CaZrO₃ (R3̄, No. 148) / MACE-MPA-0 (machine-learned potential) (remark: without LO-TO splitting) / highest-frequency Γ mode without LO–TO splitting: 615 cm-1
In₂PtAg (P4/mmm, No. 123) / WC (remark: doubtful: it relaxed to a cell whose proportions differ from the given one's by over 8%) / mean density of states in a window of roughly ±0.2 eV centred on EF: 0.322 states/eV per atom / mean Fermi velocity ⟨vF⟩: 8.506 10⁵ m/s
ZnHgS2 (Pmn21) / PET-OMAD-S (machine-learned potential) / shear modulus (VRH average): 16.26 GPa / aggregate Young's modulus Y (VRH): 44.53 GPa / largest normal-mode wavenumber at the simulation cell's Brillouin-zone center: 324.7 cm-1 / mixing enthalpy with respect to P42/mnm ZnS and P42/mnm HgS: 32.30 meV atom⁻¹ / Poisson's ratio from the Hill-averaged bulk and shear moduli: 0.370 / polycrystalline longitudinal elastic wave velocity vl: 3.647 km s⁻¹
ordered Ba₀.₅Sr₀.₅As (P6̄m2, No. 187) / PET-OMAD-S (machine-learned potential) / B0: 36 GPa
ZrTiClF₅ (I4mm, No. 107) / vdW-DF-C09 (remark: not the ground state) / magnetic moment: 0.25 μB per atom
Ta₂W₂Ti (I4mm, No. 107) / r2SCAN+rVV10 / volume per atom: 16.7 Å^3/atom
BaFeZnF₆ (P312, No. 149) / TPSS / max. atomic spin moment ms: 3.658 μB
CoCuIn₃ (P3m1, No. 156) / SevenNet-0 (machine-learned potential) (remark: without LO-TO splitting) / highest-frequency Γ mode without LO–TO splitting: 189 cm-1